Simulation summary

one Na atom on free-standing monolayer 1T-HfS2 with one S vacancy in the upper face (where it lands from below) was studied in r2SCAN+rVV10 (remark: this method missed its lab check), where its height above the sheet's mid-plane equals -3.18 Å.

tetragonal La2BiN [#129] (relaxed using the r2SCAN functional) was studied in r2SCAN + Boltzmann transport with a constant mean free path (remark: this method missed its lab check; without dispersion, so weakly bound layers or chains may lie too far apart; its Fermi surface is small, so slight doping could change this greatly; it has a gap, or nearly one, in some functional, so may be no metal; the bands' parts of the mean Hall coefficient nearly cancel, so unequal scattering could change even its sign), where its apparent carrier density from the size of the mean Hall coefficient at 295 K equals 0.0568 ×10²² cm⁻³ and its Hall mobility at 295 K per nm of mean free path equals 2.61 cm²/(V s).

tetragonal (P42/nmc) ZrO2 with Ti on 9.38% of the cation sites (stress-free, one quasi-random Zr29Ti3O64 cell) was studied in r2SCAN meta-GGA (remark: not checked against measurements; the cell is held, and may deform if free), where its mean optical permittivity equals 5.15.

Mg-doped Σ7 (21-30)[0001] symmetric tilt grain boundary of hcp Ru (A = 0.61 nm² per solute) was studied in RPBE (remark: only its sign in r2SCAN was checked against measurements; the host has moments that may be an artifact), where its Rice-Wang change in the work of separation per solute atom (negative if embrittling) (solute at its most stable site on either fracture surface) equals -0.63 eV.

Within PBE0-D3(BJ)//ωB97X-D3(BJ), dissociative attachment of an electron to an isolated Sn(OAc) molecule yielding OAc⁻ and atomic Sn (remark: not checked against measurements; an atom's spin-orbit lowering may be too small) is found to have a thermochemical threshold energy at 0 K of 0.88 eV.

Within r2SCAN ΔSCF, a vacancy of As in zinc-blende GaAs [F-43m] (charge +3, atom: Ga with 3 As at 2.39 Å, 3.0 Å from the defect) (remark: such values missed their lab check, which had only other elements; one k-point can split like atoms by about 0.3 eV; less sure, as charge may have moved towards the hole) is found to have a core-level Ga 2p binding-energy shift (relative to the perfect crystal) of 1.19 eV and a final-state (screening) part of the Ga 2p shift (relative to the perfect crystal) of -0.04 eV.

Within PBE0-D3(BJ)//ωB97X-D3(BJ), the gas-phase dissociative ionization e⁻ + ZrClI → ZrCl⁺ + I + 2 e⁻ (remark: not checked against measurements) is found to have a thermochemical threshold energy at 0 K of 10.48 eV.

the Cd + Sn system (two neutral atoms in free space) (energies in the center-of-mass system, classical scattering by the repulsive branch of the lowest state identified) was studied in scalar-relativistic ωB97M-V (remark: not checked against measurements), where its momentum-transfer cross section (at 100 eV) equals 5.45 Å², its momentum-transfer cross section (at 300 eV) equals 3.57 Å², its momentum-transfer cross section (at 1000 eV) equals 1.99 Å² and its momentum-transfer cross section (at 3000 eV) equals 1.09 Å².

Within DD-PBE0 on HSE06 geometries, substitutional Sn paired with a lattice vacancy in diamond cubic silicon [#227] (charge -1, spin 1/2, about C2h symmetry, nucleus: Si with 4 Si at 2.36 to 2.39 Å, 3.93 Å from the atom with the most spin, mean of 4 alike) (remark: sensitive to the k-mesh) is found to have a net spin on the atom (in its Voronoi cell) of 0.011 electrons.

Within PBEsol on rescaled r2SCAN geometries, a free-standing 1.16 nm thick (100) film of Ir [Fm-3m] (6 atomic layers) is found to have a density of states at the Fermi level of 1.00 states/(eV atom).

Within PBE0-D3(BJ), the gas-phase reaction SiCpH3 → SiH3 + Cp is found to have a shortest Si-C distance to the leaving ligand in the reactant of 1.904 Å, a longest Si-C distance to the leaving ligand in the reactant of 3.490 Å, a total Wiberg-Mayer bond order to the leaving ligand of 0.94, a relaxed force constant of the bond that breaks of 240 N/m, a Bader charge on the leaving ligand in the reactant of -0.68 e and an electronic dissociation energy to unrelaxed fragments of 357 kJ/mol.

antipolar orthorhombic (Pbca) Hf0.5Zr0.5O2 with Ce on 6.25% of the cation sites (clamped to the polar phase's (111) plane at +1% biaxial strain, in its own lowest orientation, one quasi-random Hf15Zr15Ce2O64 cell) was studied in r2SCAN+rVV10 (remark: not checked against measurements), where its energy relative to the polar Pca21 film equals -10.0 meV per formula unit.